DFT results

With DFT-LDA, we obtain for the (010) face of NiFeB2 in Pmc2_1 (film thickness 11.7 Å) (remark: doubtful) a surface energy per unit area of 3.45 J m⁻². Calculations on the (010) face of Pt2Nb in Immm (film thickness 7.9 Å) with GGA-PBEsol yield a surface energy per unit area of 3.00 J m⁻².